| crystal | case | theory | remark | ω_harm [cm-1] |
|---|---|---|---|---|
| OH-terminated α-cristobalite SiO2(101) with 4.9 single Si-OH groups per nm² | gain peak (mostly the O-H stretch of hydrogen-bonded OH bonded to Si; the higher in wavenumber of 2 such) in the infrared difference spectrum (after less before, reacting groups only, field normal to the surface, 20 cm-1 line width) of the step O-MoCl4* + H2O → O-MoCl3(OH)* + HCl (earlier: MoCl5 binds at O-H and loses Cl as HCl), 1.6 nm² cell | r2SCAN+rVV10 | such values missed their lab check in r2SCAN+rVV10; the product may have lower forms | 3653 |